Relaxed structures from a DFT study of F on N's site next to S on N's site in GaN (P63mc)

They can include metastable forms and reference structures, such as a clean host or a free molecule. Learned potentials proposed many of the starting structures, and made any amorphous part.

A periodic cell (FGa78N76S, charge +1), relaxed in HSE06:
156
Lattice="11.1438 -2.7574 5.1846 -1.592 -8.2721 10.3692 6.3679 -5.5148 -10.3692" pbc="T T T"
N 7.953 -6.436 -8.408
Ga 6.356 -7.356 -7.786
N 4.759 -4.613 -5.859
N 6.367 -7.35 -5.833
N 9.559 -7.357 -5.83
N 12.734 -7.359 -5.809
Ga 6.385 -9.166 -5.173
Ga 9.555 -9.192 -5.181
Ga 7.963 -6.455 -5.228
Ga 4.779 -6.436 -5.189
Ga 11.144 -6.438 -5.181
N 6.294 -3.632 -3.355
N 7.972 -6.431 -3.253
N 6.374 -9.164 -3.216
N 9.551 -9.193 -3.235
N 12.736 -9.202 -3.222
N 15.912 -9.2 -3.24
N 4.79 -6.425 -3.229
N 11.147 -6.445 -3.236
N 3.168 -3.672 -3.241
Ga 7.908 -4.561 -2.959
Ga 4.788 -10.082 -2.562
Ga 7.961 -10.1 -2.586
Ga 11.142 -10.11 -2.588
Ga 14.329 -10.122 -2.592
Ga 9.566 -7.361 -2.584
Ga 12.743 -7.364 -2.598
Ga 15.904 -7.362 -2.62
Ga 6.387 -7.323 -2.566
Ga 4.758 -4.583 -2.621
F 7.47 -4.123 -1.135
N 12.785 -7.402 -0.65
N 4.717 -4.576 -0.655
N 6.361 -12.863 -0.621
N 4.797 -10.073 -0.62
N 7.955 -10.098 -0.635
N 11.164 -10.125 -0.64
N 14.347 -10.139 -0.637
N 9.619 -7.44 -0.648
N 3.214 -7.337 -0.637
N 6.457 -7.261 -0.612
N 11.225 -4.682 -0.642
N 3.14 -1.835 -0.643
Ga 14.333 -11.963 0.013
Ga 4.771 -11.928 -0.006
Ga 7.936 -11.922 0.007
Ga 11.129 -11.931 -0.002
Ga 3.191 -9.173 0.003
Ga 9.57 -9.23 0.006
Ga 12.761 -9.223 -0.002
Ga 6.396 -9.133 0.003
Ga 11.207 -6.524 -0.01
Ga 4.81 -6.414 0.004
Ga 14.334 -6.437 -0.012
Ga 3.12 -3.672 -0.002
Ga 1.565 -0.913 0.013
Ga 8.128 -6.394 0.086
Ga 6.109 -3.516 0.064
Ga 9.502 -4.295 0.187
N 9.54 -14.71 1.949
N 11.15 -11.957 1.947
N 4.765 -11.948 1.946
N 3.171 -9.181 1.947
N 6.367 -3.677 1.948
N 14.333 -11.951 1.963
N 7.957 -11.947 1.962
N 6.367 -9.188 1.951
N 9.564 -9.206 1.962
N 12.748 -9.202 1.952
N 7.956 -6.481 2.045
N 1.591 -6.433 1.954
N 4.778 -6.43 1.954
N 11.148 -6.448 1.952
N 3.178 -3.678 1.952
N 9.564 -3.712 2.057
Ga 6.357 -12.868 2.572
Ga 9.559 -12.869 2.576
Ga 12.741 -12.85 2.618
Ga 4.766 -10.1 2.553
Ga 7.96 -10.101 2.582
Ga 11.158 -10.12 2.588
Ga 14.342 -10.106 2.595
Ga 6.357 -7.362 2.609
Ga 9.567 -7.372 2.615
Ga 12.735 -7.365 2.589
Ga 3.185 -7.348 2.587
Ga 1.588 -4.599 2.601
Ga 4.76 -4.606 2.606
Ga 7.954 -4.63 2.633
Ga 11.169 -4.619 2.638
Ga 3.175 -1.842 2.591
Ga 6.349 -1.835 2.629
N 14.328 -15.615 4.542
N 6.356 -12.869 4.536
N 9.576 -12.882 4.521
N 1.601 -10.113 4.542
N 4.762 -10.089 4.498
N 7.964 -10.101 4.545
N 11.163 -10.12 4.54
N 12.71 -7.363 4.543
N 3.199 -7.346 4.54
N 4.775 -4.593 4.549
N 12.745 -12.858 4.558
N 9.556 -7.353 4.561
N 6.359 -7.348 4.558
N 1.594 -4.591 4.553
N 7.942 -4.601 4.574
N 11.138 -4.607 4.578
Ga 7.985 -11.964 5.085
Ga 4.729 -11.923 5.081
Ga 6.342 -9.184 5.136
Ga 9.583 -9.186 5.149
Ga 12.738 -14.701 5.182
Ga 11.149 -11.951 5.189
Ga 3.178 -9.182 5.17
Ga 12.75 -9.196 5.185
Ga 1.631 -6.429 5.189
Ga 4.779 -6.43 5.193
Ga 7.957 -6.444 5.19
Ga 11.135 -6.441 5.204
Ga 6.362 -3.681 5.203
Ga 9.541 -3.674 5.176
N 7.974 -11.982 7.046
N 12.728 -14.703 7.129
N 11.132 -11.951 7.142
N 3.162 -9.173 7.126
N 6.335 -9.19 7.096
N 9.571 -9.19 7.107
N 7.959 -6.452 7.149
N 1.586 -6.423 7.141
N 4.772 -6.434 7.144
N 11.141 -6.441 7.152
Ga 7.954 -10.121 7.5
Ga 4.742 -10.098 7.744
Ga 9.555 -12.89 7.784
Ga 12.732 -12.869 7.775
Ga 1.581 -10.108 7.768
Ga 11.152 -10.118 7.776
Ga 0.014 -7.359 7.805
Ga 6.361 -7.356 7.769
Ga 9.553 -7.361 7.779
Ga 3.175 -7.34 7.776
N 11.192 -10.117 9.734
N 4.66 -10.03 9.716
N 9.571 -7.35 9.741
N 3.157 -7.315 9.731
N 6.355 -7.342 9.729
S 7.928 -10.317 9.766
Ga 11.15 -11.963 10.379
Ga 3.082 -9.13 10.368
Ga 6.154 -9.09 10.457
Ga 9.739 -9.113 10.461
N 11.135 -11.944 12.332
N 6.344 -9.183 12.363
N 9.572 -9.172 12.37
Ga 7.964 -10.123 12.954

A periodic cell (FGa78N76S, charge +2, net moment 1 μB), relaxed in HSE06:
156
Lattice="11.1438 -2.7574 5.1846 -1.592 -8.2721 10.3692 6.3679 -5.5148 -10.3692" pbc="T T T"
N 7.956 -6.436 -8.402
Ga 6.358 -7.356 -7.785
N 6.365 -7.351 -5.832
N 9.56 -7.358 -5.828
N 12.735 -7.362 -5.807
N 4.766 -4.608 -5.84
Ga 6.387 -9.167 -5.179
Ga 7.962 -6.459 -5.232
Ga 4.776 -6.438 -5.188
Ga 11.146 -6.44 -5.185
N 7.964 -6.447 -3.253
N 6.325 -3.648 -3.29
N 6.37 -9.18 -3.223
N 9.551 -9.194 -3.233
N 12.737 -9.202 -3.224
N 15.912 -9.197 -3.234
N 4.783 -6.43 -3.229
N 11.148 -6.444 -3.235
N 3.173 -3.674 -3.238
Ga 7.922 -4.587 -2.926
Ga 4.781 -10.087 -2.565
Ga 7.96 -10.106 -2.591
Ga 11.144 -10.111 -2.595
Ga 14.329 -10.12 -2.589
Ga 9.565 -7.362 -2.61
Ga 12.746 -7.365 -2.599
Ga 15.909 -7.36 -2.606
Ga 6.37 -7.344 -2.589
Ga 4.755 -4.593 -2.612
F 7.521 -4.538 -0.947
N 9.587 -7.383 -0.654
N 11.24 -4.677 -0.651
N 4.715 -4.589 -0.65
N 6.364 -12.866 -0.618
N 4.779 -10.095 -0.623
N 7.955 -10.101 -0.635
N 11.151 -10.106 -0.643
N 14.341 -10.135 -0.636
N 12.772 -7.394 -0.648
N 3.198 -7.348 -0.64
N 6.402 -7.317 -0.628
N 3.147 -1.84 -0.642
Ga 14.331 -11.959 0.013
Ga 4.769 -11.942 0.002
Ga 7.944 -11.933 0.009
Ga 11.123 -11.92 -0.003
Ga 3.182 -9.181 0.006
Ga 6.368 -9.185 0.005
Ga 9.562 -9.223 0.001
Ga 12.758 -9.217 -0.002
Ga 11.205 -6.511 0
Ga 4.777 -6.427 0.004
Ga 14.334 -6.439 -0.008
Ga 3.119 -3.676 0.002
Ga 1.575 -0.913 0.022
Ga 8.026 -6.567 0.079
Ga 6.117 -3.548 0.063
Ga 9.65 -4.115 0.218
N 9.545 -14.712 1.946
N 11.146 -11.95 1.946
N 12.743 -9.199 1.95
N 6.368 -3.677 1.946
N 14.329 -11.954 1.962
N 4.768 -11.95 1.953
N 7.958 -11.946 1.964
N 3.175 -9.185 1.951
N 6.367 -9.186 1.954
N 9.556 -9.19 1.954
N 1.593 -6.434 1.952
N 4.775 -6.429 1.95
N 7.956 -6.445 1.987
N 11.15 -6.439 1.953
N 3.179 -3.678 1.952
N 9.573 -3.703 2.073
Ga 6.358 -12.868 2.58
Ga 9.558 -12.87 2.577
Ga 12.734 -12.844 2.622
Ga 4.764 -10.107 2.566
Ga 7.961 -10.104 2.584
Ga 11.153 -10.114 2.584
Ga 14.333 -10.11 2.593
Ga 3.182 -7.352 2.589
Ga 6.347 -7.357 2.602
Ga 9.571 -7.358 2.608
Ga 12.739 -7.367 2.592
Ga 1.588 -4.6 2.599
Ga 4.756 -4.606 2.607
Ga 7.947 -4.609 2.633
Ga 3.178 -1.843 2.592
Ga 6.347 -1.834 2.634
Ga 11.19 -4.623 2.662
N 14.325 -15.619 4.547
N 6.356 -12.871 4.546
N 9.573 -12.883 4.525
N 1.607 -10.115 4.543
N 4.766 -10.1 4.514
N 7.965 -10.104 4.549
N 11.158 -10.118 4.533
N 12.708 -7.364 4.542
N 3.204 -7.35 4.541
N 6.367 -7.342 4.542
N 9.55 -7.344 4.546
N 4.777 -4.594 4.548
N 12.738 -12.862 4.56
N 1.595 -4.593 4.552
N 7.947 -4.601 4.565
N 11.143 -4.604 4.587
Ga 7.982 -11.97 5.089
Ga 4.74 -11.93 5.115
Ga 6.343 -9.178 5.128
Ga 9.584 -9.18 5.139
Ga 12.735 -14.702 5.189
Ga 11.147 -11.948 5.185
Ga 3.185 -9.184 5.174
Ga 12.742 -9.198 5.184
Ga 1.639 -6.428 5.189
Ga 4.781 -6.43 5.189
Ga 7.957 -6.439 5.194
Ga 11.135 -6.442 5.205
Ga 3.188 -3.678 5.185
Ga 6.363 -3.682 5.203
Ga 9.542 -3.674 5.186
N 12.731 -14.705 7.136
N 7.969 -11.987 7.065
N 11.136 -11.949 7.14
N 3.17 -9.18 7.131
N 6.338 -9.183 7.088
N 9.576 -9.186 7.097
N 1.589 -6.429 7.141
N 4.774 -6.434 7.141
N 7.96 -6.449 7.148
N 11.141 -6.442 7.151
Ga 7.957 -10.114 7.462
Ga 4.754 -10.093 7.744
Ga 9.565 -12.889 7.766
Ga 12.735 -12.87 7.774
Ga 1.589 -10.112 7.772
Ga 11.154 -10.114 7.771
Ga 0.019 -7.36 7.81
Ga 6.362 -7.351 7.768
Ga 9.553 -7.358 7.777
Ga 3.18 -7.344 7.775
S 7.921 -10.261 9.737
N 4.693 -10.075 9.713
N 11.195 -10.115 9.732
N 3.167 -7.331 9.731
N 6.347 -7.334 9.729
N 9.569 -7.345 9.737
Ga 11.182 -11.953 10.383
Ga 3.096 -9.15 10.366
Ga 6.139 -9.073 10.472
Ga 9.76 -9.096 10.465
N 11.14 -11.946 12.332
N 6.342 -9.181 12.368
N 9.573 -9.178 12.367
Ga 7.964 -10.098 12.97

A periodic cell (FGa78N76S, charge +3), relaxed in HSE06:
156
Lattice="11.1438 -2.7574 5.1846 -1.592 -8.2721 10.3692 6.3679 -5.5148 -10.3692" pbc="T T T"
N 7.954 -6.456 -8.407
Ga 6.357 -7.362 -7.779
N 6.361 -7.354 -5.829
N 9.554 -7.352 -5.787
N 12.745 -7.348 -5.834
N 4.782 -4.599 -5.825
Ga 6.354 -9.192 -5.207
Ga 4.78 -6.433 -5.187
Ga 7.93 -6.422 -5.227
Ga 11.175 -6.416 -5.23
N 6.351 -9.183 -3.252
N 9.556 -9.214 -3.21
N 12.755 -9.183 -3.247
N 15.92 -9.192 -3.229
N 4.801 -6.426 -3.231
N 7.951 -6.423 -3.235
N 11.164 -6.424 -3.238
N 3.184 -3.676 -3.228
N 6.368 -3.673 -3.228
Ga 9.558 -7.346 -2.95
Ga 7.908 -10.14 -2.679
Ga 11.201 -10.145 -2.673
Ga 4.77 -10.116 -2.6
Ga 14.34 -10.111 -2.59
Ga 6.368 -7.36 -2.609
Ga 12.752 -7.359 -2.607
Ga 15.915 -7.358 -2.595
Ga 4.782 -4.59 -2.589
Ga 7.955 -4.577 -2.602
N 7.895 -10.136 -0.717
N 11.208 -10.138 -0.713
F 9.554 -7.382 -0.679
N 6.355 -12.876 -0.644
N 4.768 -10.111 -0.645
N 14.334 -10.109 -0.638
N 3.182 -7.357 -0.642
N 6.369 -7.361 -0.642
N 12.738 -7.362 -0.639
N 4.777 -4.596 -0.634
N 7.962 -4.578 -0.643
N 11.137 -4.586 -0.641
N 3.185 -1.835 -0.635
Ga 9.552 -9.425 -0.316
Ga 4.768 -11.95 -0.002
Ga 7.934 -11.988 -0.01
Ga 11.168 -11.992 -0.008
Ga 14.335 -11.952 -0.004
Ga 6.335 -9.2 0.002
Ga 12.765 -9.199 0.006
Ga 4.738 -6.428 0.006
Ga 14.37 -6.429 0.007
Ga 3.187 -3.666 0.013
Ga 6.339 -3.633 -0.001
Ga 1.595 -0.923 0.009
Ga 7.725 -6.288 0.086
Ga 11.382 -6.291 0.091
N 7.927 -11.985 1.945
N 11.17 -11.987 1.946
N 3.155 -9.188 1.947
S 9.55 -9.156 1.898
N 6.35 -3.656 1.947
N 9.543 -14.694 1.96
N 4.766 -11.95 1.952
N 14.33 -11.95 1.951
N 6.307 -9.191 1.951
N 12.792 -9.189 1.955
N 1.593 -6.431 1.966
N 4.777 -6.436 1.954
N 7.925 -6.374 1.964
N 11.182 -6.377 1.969
N 3.184 -3.675 1.967
N 9.556 -3.673 1.96
Ga 6.331 -12.907 2.589
Ga 9.548 -12.863 2.594
Ga 12.766 -12.911 2.592
Ga 4.71 -10.118 2.596
Ga 14.386 -10.119 2.592
Ga 3.177 -7.357 2.593
Ga 6.341 -7.363 2.623
Ga 12.767 -7.36 2.631
Ga 1.591 -4.595 2.597
Ga 4.773 -4.596 2.591
Ga 7.936 -4.514 2.616
Ga 11.172 -4.518 2.623
Ga 3.185 -1.84 2.598
Ga 6.364 -1.819 2.583
Ga 7.708 -10.248 2.689
Ga 11.39 -10.249 2.69
Ga 9.552 -7.046 2.697
N 14.328 -15.625 4.545
N 6.364 -12.862 4.543
N 9.552 -12.852 4.544
N 12.733 -12.872 4.542
N 1.585 -10.114 4.55
N 4.768 -10.109 4.546
N 3.184 -7.36 4.539
N 4.786 -4.603 4.548
N 7.963 -4.589 4.55
N 7.936 -10.122 4.578
N 11.165 -10.119 4.579
N 6.375 -7.359 4.553
N 12.737 -7.351 4.564
N 9.552 -7.317 4.576
N 1.588 -4.599 4.552
N 11.145 -4.592 4.557
Ga 3.186 -3.707 5.14
Ga 12.744 -14.707 5.186
Ga 7.956 -11.966 5.207
Ga 11.15 -11.965 5.209
Ga 14.318 -11.954 5.183
Ga 4.774 -11.943 5.186
Ga 3.18 -9.191 5.189
Ga 6.344 -9.188 5.215
Ga 9.548 -9.188 5.169
Ga 12.752 -9.182 5.217
Ga 1.592 -6.445 5.162
Ga 4.772 -6.449 5.172
Ga 7.94 -6.416 5.217
Ga 11.162 -6.419 5.221
Ga 6.374 -3.666 5.172
Ga 9.554 -3.669 5.195
N 12.733 -14.705 7.141
N 11.135 -11.952 7.149
N 3.183 -9.192 7.14
N 9.547 -9.192 7.115
N 1.594 -6.45 7.114
N 4.78 -6.456 7.12
N 7.958 -11.955 7.15
N 6.366 -9.196 7.151
N 7.955 -6.431 7.15
N 11.142 -6.44 7.154
Ga 9.549 -12.854 7.771
Ga 12.724 -12.869 7.781
Ga 1.599 -10.106 7.782
Ga 4.771 -10.105 7.778
Ga 7.963 -10.107 7.773
Ga 11.138 -10.104 7.765
Ga 3.184 -7.357 7.767
Ga 6.373 -7.362 7.778
Ga 9.547 -7.359 7.772
Ga 0.001 -7.345 7.771
N 4.772 -10.093 9.73
N 7.966 -10.115 9.724
N 11.137 -10.102 9.715
N 6.381 -7.361 9.727
N 9.548 -7.357 9.722
N 3.182 -7.337 9.731
Ga 7.961 -11.928 10.385
Ga 11.168 -11.91 10.366
Ga 3.178 -9.184 10.372
Ga 6.378 -9.197 10.363
Ga 9.551 -9.187 10.366
N 11.16 -11.933 12.315
N 6.376 -9.21 12.313
N 9.556 -9.191 12.318
Ga 7.968 -10.101 12.965

A periodic cell (FGa78N76S, charge +3), relaxed in HSE06:
156
Lattice="11.1438 -2.7574 5.1846 -1.592 -8.2721 10.3692 6.3679 -5.5148 -10.3692" pbc="T T T"
N 7.955 -6.438 -8.404
Ga 6.357 -7.356 -7.788
N 9.558 -7.361 -5.828
N 12.732 -7.363 -5.8
N 6.363 -7.346 -5.832
N 4.767 -4.604 -5.829
Ga 6.39 -9.162 -5.187
Ga 7.961 -6.465 -5.238
Ga 4.77 -6.439 -5.192
Ga 11.143 -6.443 -5.184
N 6.365 -9.192 -3.231
N 9.545 -9.195 -3.231
N 12.735 -9.202 -3.226
N 15.91 -9.198 -3.233
N 7.959 -6.454 -3.239
N 4.776 -6.434 -3.234
N 11.143 -6.445 -3.231
N 3.182 -3.679 -3.234
N 6.355 -3.665 -3.237
Ga 7.956 -4.602 -2.972
Ga 4.772 -10.093 -2.569
Ga 7.956 -10.113 -2.594
Ga 11.141 -10.111 -2.601
Ga 14.326 -10.119 -2.591
Ga 6.351 -7.361 -2.609
Ga 9.564 -7.367 -2.608
Ga 12.744 -7.367 -2.601
Ga 15.909 -7.361 -2.601
Ga 4.76 -4.605 -2.611
N 11.185 -4.668 -0.657
N 6.363 -12.872 -0.622
N 4.761 -10.116 -0.629
N 7.951 -10.104 -0.637
N 11.142 -10.093 -0.649
N 14.333 -10.127 -0.64
N 3.187 -7.352 -0.644
N 6.351 -7.357 -0.65
N 9.559 -7.355 -0.646
N 12.755 -7.379 -0.648
N 4.768 -4.601 -0.65
F 7.997 -4.644 -0.577
N 3.15 -1.846 -0.645
Ga 4.763 -11.958 0.002
Ga 14.327 -11.95 0.009
Ga 7.943 -11.94 0.008
Ga 11.115 -11.906 -0.006
Ga 6.343 -9.226 0.002
Ga 9.558 -9.222 -0.002
Ga 12.751 -9.208 -0.005
Ga 11.188 -6.503 0.009
Ga 4.758 -6.441 0.01
Ga 14.328 -6.441 -0.006
Ga 3.133 -3.679 0
Ga 1.574 -0.917 0.019
Ga 7.949 -6.703 0.079
Ga 6.116 -3.537 0.101
Ga 9.751 -3.869 0.19
N 9.544 -14.714 1.944
N 11.142 -11.948 1.942
N 9.55 -9.186 1.949
N 12.739 -9.198 1.944
N 1.593 -6.435 1.949
N 4.772 -6.431 1.95
N 7.956 -6.437 1.949
N 3.182 -3.681 1.947
N 4.766 -11.955 1.953
N 14.325 -11.956 1.958
N 7.954 -11.948 1.965
N 3.175 -9.188 1.951
N 6.362 -9.188 1.952
N 11.149 -6.439 1.952
N 6.361 -3.674 1.964
N 9.547 -3.715 2.023
Ga 6.355 -12.871 2.579
Ga 9.557 -12.871 2.573
Ga 12.73 -12.837 2.625
Ga 4.759 -10.114 2.569
Ga 7.957 -10.105 2.58
Ga 11.15 -10.112 2.579
Ga 14.325 -10.113 2.588
Ga 3.178 -7.357 2.589
Ga 6.342 -7.358 2.599
Ga 9.569 -7.357 2.601
Ga 12.742 -7.369 2.589
Ga 1.588 -4.601 2.593
Ga 4.746 -4.612 2.616
Ga 7.931 -4.615 2.628
Ga 3.176 -1.845 2.59
Ga 6.34 -1.828 2.647
Ga 11.182 -4.629 2.655
N 14.318 -15.631 4.539
N 9.574 -12.886 4.522
N 1.595 -10.119 4.541
N 4.759 -10.11 4.521
N 7.962 -10.1 4.549
N 11.157 -10.119 4.526
N 3.203 -7.356 4.54
N 12.722 -7.364 4.539
N 6.369 -7.339 4.533
N 9.552 -7.337 4.534
N 1.595 -4.596 4.547
N 6.357 -12.873 4.557
N 12.734 -12.866 4.56
N 4.774 -4.597 4.551
N 7.947 -4.604 4.552
N 11.137 -4.601 4.575
Ga 7.989 -11.967 5.07
Ga 4.744 -11.936 5.128
Ga 6.334 -9.174 5.117
Ga 9.589 -9.173 5.124
Ga 12.733 -14.705 5.191
Ga 11.147 -11.948 5.182
Ga 14.319 -11.944 5.191
Ga 3.178 -9.188 5.175
Ga 12.738 -9.199 5.182
Ga 1.642 -6.43 5.185
Ga 4.779 -6.432 5.188
Ga 7.959 -6.44 5.192
Ga 11.141 -6.44 5.198
Ga 3.185 -3.682 5.186
Ga 6.361 -3.685 5.202
Ga 9.539 -3.68 5.19
N 12.731 -14.708 7.137
N 7.981 -11.979 7.061
N 11.137 -11.948 7.14
N 3.171 -9.19 7.133
N 6.331 -9.176 7.076
N 9.584 -9.177 7.08
N 1.586 -6.435 7.138
N 4.77 -6.435 7.137
N 7.958 -6.447 7.143
N 11.144 -6.439 7.142
Ga 7.96 -10.098 7.402
Ga 9.57 -12.889 7.746
Ga 4.761 -10.091 7.748
Ga 12.736 -12.873 7.77
Ga 1.586 -10.116 7.77
Ga 11.153 -10.111 7.763
Ga 0.017 -7.364 7.808
Ga 9.555 -7.351 7.768
Ga 3.178 -7.348 7.771
Ga 6.359 -7.345 7.764
N 4.708 -10.09 9.718
S 7.915 -10.135 9.684
N 11.19 -10.117 9.727
N 3.168 -7.336 9.729
N 6.337 -7.316 9.725
N 9.571 -7.327 9.728
Ga 11.185 -11.952 10.376
Ga 3.092 -9.153 10.367
Ga 9.788 -9.063 10.467
Ga 6.109 -9.036 10.489
N 11.13 -11.952 12.324
N 6.334 -9.179 12.373
N 9.567 -9.188 12.36
Ga 7.952 -10.092 12.972

A periodic cell (FGa78N76S, charge +2, net moment 1 μB), relaxed in HSE06:
156
Lattice="11.1438 -2.7574 5.1846 -1.592 -8.2721 10.3692 6.3679 -5.5148 -10.3692" pbc="T T T"
N 7.956 -6.433 -8.404
Ga 6.357 -7.353 -7.787
N 9.56 -7.355 -5.83
N 12.735 -7.359 -5.809
N 6.365 -7.348 -5.834
N 4.766 -4.605 -5.842
Ga 6.386 -9.164 -5.182
Ga 7.961 -6.456 -5.234
Ga 4.776 -6.435 -5.191
Ga 11.146 -6.437 -5.187
N 7.964 -6.444 -3.255
N 6.325 -3.645 -3.292
N 6.37 -9.176 -3.225
N 9.551 -9.191 -3.235
N 12.737 -9.199 -3.226
N 15.912 -9.194 -3.236
N 4.783 -6.427 -3.231
N 11.148 -6.441 -3.237
N 3.173 -3.671 -3.24
Ga 7.922 -4.584 -2.928
Ga 4.781 -10.084 -2.567
Ga 7.96 -10.103 -2.593
Ga 11.144 -10.108 -2.597
Ga 14.329 -10.117 -2.592
Ga 9.564 -7.359 -2.612
Ga 12.746 -7.362 -2.601
Ga 15.909 -7.357 -2.609
Ga 6.37 -7.341 -2.591
Ga 4.754 -4.59 -2.614
F 7.519 -4.537 -0.949
N 9.587 -7.381 -0.657
N 12.772 -7.391 -0.65
N 11.239 -4.674 -0.654
N 4.714 -4.586 -0.652
N 6.364 -12.863 -0.621
N 4.779 -10.092 -0.625
N 7.955 -10.098 -0.637
N 11.151 -10.103 -0.645
N 14.341 -10.132 -0.638
N 3.197 -7.345 -0.642
N 6.402 -7.314 -0.63
N 3.147 -1.837 -0.644
Ga 14.33 -11.956 0.011
Ga 4.769 -11.939 0
Ga 7.944 -11.93 0.007
Ga 11.123 -11.917 -0.005
Ga 3.182 -9.178 0.004
Ga 6.368 -9.182 0.002
Ga 9.562 -9.22 -0.001
Ga 12.758 -9.214 -0.004
Ga 11.205 -6.508 -0.002
Ga 4.777 -6.424 0.002
Ga 14.334 -6.436 -0.01
Ga 3.118 -3.672 0
Ga 1.575 -0.91 0.02
Ga 8.026 -6.564 0.077
Ga 6.117 -3.545 0.061
Ga 9.65 -4.113 0.216
N 9.545 -14.709 1.944
N 11.145 -11.947 1.943
N 3.175 -9.182 1.949
N 12.743 -9.196 1.947
N 4.775 -6.426 1.948
N 6.368 -3.674 1.944
N 14.329 -11.951 1.96
N 4.768 -11.947 1.95
N 7.958 -11.943 1.962
N 6.367 -9.183 1.952
N 9.556 -9.187 1.952
N 1.592 -6.431 1.95
N 7.955 -6.442 1.985
N 11.15 -6.436 1.951
N 3.179 -3.675 1.95
N 9.573 -3.7 2.07
Ga 6.357 -12.865 2.577
Ga 9.558 -12.867 2.574
Ga 12.734 -12.841 2.62
Ga 4.764 -10.104 2.563
Ga 7.96 -10.1 2.581
Ga 11.153 -10.111 2.582
Ga 14.333 -10.107 2.59
Ga 6.347 -7.354 2.599
Ga 9.571 -7.355 2.605
Ga 12.739 -7.364 2.589
Ga 3.182 -7.349 2.587
Ga 1.588 -4.597 2.597
Ga 4.756 -4.603 2.605
Ga 7.947 -4.606 2.631
Ga 3.178 -1.84 2.59
Ga 6.347 -1.831 2.631
Ga 11.19 -4.62 2.66
N 14.325 -15.616 4.545
N 6.356 -12.868 4.544
N 9.573 -12.88 4.522
N 1.607 -10.112 4.541
N 4.765 -10.097 4.511
N 7.964 -10.101 4.547
N 11.158 -10.115 4.531
N 12.708 -7.361 4.54
N 3.204 -7.347 4.539
N 6.367 -7.339 4.54
N 9.55 -7.341 4.544
N 1.595 -4.59 4.55
N 4.777 -4.591 4.546
N 12.738 -12.859 4.557
N 7.946 -4.598 4.563
N 11.143 -4.601 4.585
Ga 7.982 -11.967 5.087
Ga 4.74 -11.927 5.113
Ga 6.343 -9.175 5.126
Ga 9.584 -9.177 5.137
Ga 12.735 -14.699 5.186
Ga 11.147 -11.945 5.183
Ga 3.184 -9.181 5.171
Ga 12.742 -9.195 5.182
Ga 1.639 -6.425 5.187
Ga 4.781 -6.427 5.187
Ga 7.957 -6.436 5.192
Ga 11.135 -6.439 5.203
Ga 3.188 -3.675 5.183
Ga 6.363 -3.679 5.201
Ga 9.542 -3.671 5.184
N 12.731 -14.702 7.133
N 7.969 -11.984 7.063
N 11.136 -11.946 7.138
N 3.17 -9.177 7.128
N 6.338 -9.18 7.086
N 9.576 -9.183 7.095
N 1.589 -6.426 7.139
N 4.774 -6.431 7.138
N 7.96 -6.446 7.145
N 11.141 -6.439 7.149
Ga 7.957 -10.111 7.46
Ga 4.754 -10.09 7.741
Ga 9.565 -12.886 7.763
Ga 12.735 -12.867 7.772
Ga 1.588 -10.109 7.77
Ga 11.154 -10.111 7.769
Ga 0.019 -7.357 7.807
Ga 9.553 -7.355 7.775
Ga 3.179 -7.34 7.772
Ga 6.362 -7.348 7.766
S 7.921 -10.258 9.735
N 4.692 -10.072 9.711
N 11.194 -10.112 9.73
N 3.167 -7.328 9.729
N 6.347 -7.331 9.727
N 9.569 -7.342 9.735
Ga 11.182 -11.95 10.38
Ga 3.096 -9.147 10.364
Ga 6.139 -9.07 10.469
Ga 9.759 -9.093 10.462
N 11.14 -11.943 12.33
N 6.342 -9.178 12.366
N 9.573 -9.175 12.365
Ga 7.963 -10.095 12.968
